At the N12 level, a two-dimensional crystal of ScGeTe3 shows a density of states within about 0.4 eV of the Fermi level of 0.455 states/eV per atom.
According to WC, a (010)-oriented surface of PdIn2 [Fddd] (4.9 Å thick layer) has a calculated band gap of 0.00 eV.
At the PBEsol level, neutral Ga on the Cu site (GaCu) (4-fold site) in Ca2Cu3ZnGa4 [P-4m2] (30 atoms per supercell) shows a density of states within about 0.4 eV of the Fermi level of 0.387 states/eV per atom.
At the PBEsol level, Al substituting for Si in FeCoSi [Pnma] (1 in 8) shows a density of states within about 0.4 eV of the Fermi level of 1.061 states/eV per atom, a spin polarisation near the Fermi level of -31.80 %, a net spin moment of the cell of 16.67 μB and a largest spin moment on one atom of 1.961 μB.
According to PBEsol, a (100)-oriented surface of BaInGa2Ge [C2] (4.8 Å thick layer) has a surface energy of 0.61 J/m2.
According to r²SCAN, a neutral Ru vacancy (next to 8 Hf) in Hf3ZrRu4 [Pmmm] (32-atom cell) has a mean outward shift of the defect site's first shell of neighbours of -0.050 Å and a largest shift of a host atom of 0.054 Å.
At the r²SCAN level, the neutral H vacancy (VH) in Li2SrAsH [Cmcm] (40 atoms per supercell, pure elements as reference) shows a formation energy of 1.18 eV.
According to HISS, a (001)-oriented surface of pyrite-type GeN2 (9.4 Å thick layer) has an ionization energy of 5.86 eV.
At the LAK level, a (101)-oriented surface of SrHF [P4/nmm] (13.3 Å thick layer) shows an electron affinity of 1.54 eV.
According to r²SCAN+D3(BJ), the neutral N vacancy (VN) (next to 3 Al and 1 In) in InAlN2 [P3m1] (36 atoms per supercell, pure elements as reference) (remark: doubtful: it includes the strain energy of another functional's geometry) has a formation energy of 4.54 eV.
At the r²SCAN level, the (100) surface of VW2GeSi5 [Fmm2] (4.5 Å film) shows a work function of 4.45 eV.
At the HSE06 level, a (110)-oriented surface of WCu4Al3 [P4/mmm] (3.9 Å thick layer) shows a density of states within about 0.2 eV of the Fermi level of 0.297 states/eV per atom.
At the PET-MAD-S 1.6 (machine-learned potential) level, substitutional Si on the Sn site (SiSn) in Ag2Sn [C2/m] (1 in every 12 substituted) shows a substitution energy of 0.87 eV.
According to HSE06, Sc4Sb3S [Cmmm] has a calculated band gap of 0.00 eV.
According to HSE06, a neutral Au vacancy in La2AuZnSi2 [P-6m2] (24-atom cell) has a density of states within about 0.4 eV of the Fermi level of 0.555 states/eV per atom.
At the MACE-MPA-0 (machine-learned potential) level, V2FeNiSn2 [I-42d] shows a lowest optical phonon at the zone centre (negative if imaginary) of 69.44 cm⁻¹.